Simulation summary

With DFT-PBE, we obtain for a free-standing 2D crystal of AlB<sub>2</sub>N<sub>3</sub> an electron affinity of 1.62 eV.